{"compound": "NiHfS2", "space_group": "P63mc, no. 186", "system": "temperature: 300", "method": "Boltzmann equation in PET-MAD (on a structure that the potential relaxed and DFT didn't)", "mean lattice thermal conductivity at 300 K by the Boltzmann equation in a learned potential [W/(m K)]": 7.50, "lattice thermal conductivity in its best direction at 300 K by the Boltzmann equation in a learned potential [W/(m K)]": 8.30, "lattice thermal conductivity in its worst direction at 300 K by the Boltzmann equation in a learned potential [W/(m K)]": 7.10, "ratio of the best direction's lattice thermal conductivity to the worst's at 300 K by the Boltzmann equation in a learned potential": 1.17, "mean lattice thermal conductivity with one isotope of each element at 300 K by the Boltzmann equation in a learned potential [W/(m K)]": 7.60, "mean width of the phonons, as a share of their frequency, at 300 K by the Boltzmann equation in a learned potential [%]": 3.2}
{"compound": "Ti2TaGe2", "space_group": "Cmmm, no. 65", "method": "r²SCAN", "net magnetic moment [μB per atom]": 0.00}
{"compound": "Li2AuSn2", "space_group": "I41/amd", "method": "r²SCAN", "volume [Å³ per atom]": 20.7}
{"compound": "KHf3N4", "space_group": "R3m, no. 160", "method": "r²SCAN", "net magnetic moment [μB per atom]": 0.00}
{"compound": "InTa2Se4", "space_group": "Imm2, no. 44", "method": "r²SCAN", "net magnetic moment [μB per atom]": 0.00}
{"compound": "SrCa2O2(O2)", "space_group": "I4/mmm, no. 139", "method": "r²SCAN", "volume [Å³ per atom]": 14.1}
{"compound": "In3O3(BO3)", "space_group": "R3, no. 146", "method": "r2SCAN, averaged at 300 K", "mean hole mass [mₑ]": 2.67}
{"compound": "HgICl", "space_group": "Pmm2", "method": "HSE06+D3", "computed band gap [eV]": 1.90}
{"compound": "SrAu2Ga5", "space_group": "P4mm, no. 99", "method": "r2SCAN+rVV10, from the Fermi surface", "mean plasma frequency [eV]": 5.61}
{"compound": "Cs2Zr2O5", "space_group": "C2/m, no. 12", "method": "r2SCAN+rVV10", "volume [Å³ per atom]": 20.3}
{"compound": "RbNaSiF6", "space_group": "F-43m, no. 216", "method": "r²SCAN", "density [g/cm³]": 3.18, "energy above competing phases [meV/atom]": 66, "cohesive energy [eV/atom]": 4.62}
{"compound": "Lu2Sn2O7", "space_group": "Fd-3m", "method": "r²SCAN", "formation energy [eV per atom]": -2.79}
{"compound": "lanthanum ditelluride (LaTe2)", "space_group": "P4/nmm, no. 129", "method": "r²SCAN", "density [g/cm³]": 6.74, "energy above competing phases [meV/atom]": 5, "cohesive energy [eV/atom]": 4.44, "states at Fermi level [per eV per atom]": 0.17, "experiment": "density = 6.82 g/cm³ (Fe2As structure)"}
{"compound": "K3TaSe2S2", "space_group": "Fmm2, no. 42", "method": "r²SCAN", "electronic permittivity": 3.83}
{"compound": "stannous tungstate (SnWO4)", "space_group": "C2/c, no. 15", "method": "r2SCAN with independent particles and HSE06's gap, at 589 nm", "birefringence at 589 nm, if that lies below the direct gap": 0.214, "refractive index at 589 nm, if that lies below the direct gap": 2.36}
{"compound": "TaFeP", "space_group": "Pnma, no. 62", "method": "r²SCAN", "density [g/cm³]": 11.92, "energy above competing phases [meV/atom]": -47, "cohesive energy [eV/atom]": 6.07, "states at Fermi level [per eV per atom]": 0.23}
{"compound": "CaMg4Pd", "space_group": "Cmcm, no. 63", "method": "r²SCAN", "share of sunlight that a flat surface absorbs [%]": 20, "plasmonic quality −ε1/ε2 at 532 nm": 1.73, "reflectance at 532 nm [%]": 78, "transmittance of daylight through a film 10 nm thick [%]": 33, "contrast of the reflectance between polarisations at 532 nm [points]": 7}
{"compound": "Cs2CuPSe4", "space_group": "C2", "method": "r2SCAN+rVV10", "density [g/cm³]": 4.46, "energy above competing phases [meV/atom]": 38, "cohesive energy [eV/atom]": 3.28}
{"compound": "K2Na(BF4)3", "space_group": "P-3c1", "method": "r2SCAN+rVV10", "static dielectric constant": 4.0}
{"compound": "LiZn2BO4", "space_group": "Pc, no. 7", "method": "r²SCAN", "density [g/cm³]": 4.72, "energy above competing phases [meV/atom]": 23, "cohesive energy [eV/atom]": 4.84}
{"compound": "Rh3Zn2Al2", "space_group": "I4/mmm", "method": "r²SCAN", "volume [Å³ per atom]": 13.3}
{"compound": "CrPTe3", "space_group": "C2/m, no. 12", "method": "r2SCAN+rVV10", "largest atomic moment [μB]": 3.10, "magnetisation [T]": 0.24, "size of the spin polarisation at Fermi level [%]": 12, "lead of parallel spins over the best other order [meV per magnetic atom]": 5.8}
{"compound": "calcium niobium oxynitride (CaNbO2N)", "space_group": "Cc, no. 9", "method": "r2SCAN+rVV10", "density [g/cm³]": 4.72, "energy above competing phases [meV/atom]": 6}
{"compound": "indium sulfoiodide (InSI)", "space_group": "Pmmn, no. 59", "method": "r2SCAN+rVV10", "mean hole mass within the layers [mₑ]": 0.45}
{"compound": "CsSrPSe2S2", "space_group": "Pnma, no. 62", "method": "r2SCAN+rVV10", "formation energy [eV per atom]": -1.32}
{"compound": "LiTaS3", "space_group": "R3c, no. 161", "method": "r²SCAN", "density [g/cm³]": 4.92, "energy above competing phases [meV/atom]": 95, "cohesive energy [eV/atom]": 4.82}
{"compound": "BaZnPF", "space_group": "P4/nmm, no. 129", "method": "r2SCAN, of the electrons alone, at long wavelengths", "refractive index": 2.528, "birefringence": 0.589}
{"compound": "Ba2SnSb2", "space_group": "Immm, no. 71", "method": "r2SCAN+rVV10", "density [g/cm³]": 5.93, "energy above competing phases [meV/atom]": 36, "cohesive energy [eV/atom]": 3.66, "states at Fermi level [per eV per atom]": 0.40}
{"compound": "Na3SbF2", "space_group": "P-3m1, no. 164", "system": "wavelength: 633, thickness: 10", "method": "r²SCAN", "yellowness b*": -6, "chroma C*": 17, "share of sunlight that a flat surface absorbs [%]": 45, "share of daylight that a film 10 nm thick passes [%]": 57, "width of the hyperbolic range of photon energy [eV]": 1.57}
{"compound": "Tc3N", "space_group": "P-6m2", "method": "GGA-PBEsol", "resistivity at 300 K [μΩ cm]": 15.2}
{"compound": "Be3PdS4", "space_group": "P42/mmc, no. 131", "method": "r²SCAN", "net magnetic moment [μB per atom]": 0.00}
{"compound": "RbTlP2Se6", "space_group": "Imm2, no. 44", "method": "r2SCAN+rVV10", "lowest optical vibration [cm⁻¹]": 19, "highest vibration at Γ, with the longitudinal shift [cm⁻¹]": 513, "frequency of Tl in step with its own copies [cm⁻¹]": 36}